Simulation summary

We ran PBEsol on Na2VS2F (C2/m, No. 12) (under +3.38% shear between [010] and [100]) and found that its net moment is 0.00 μB/atom.
We ran r2SCAN+D3(BJ) on CBrN (P4/nmm, No. 129) (external pressure of 1 GPa) and found that its calculated band gap is 5.29 eV.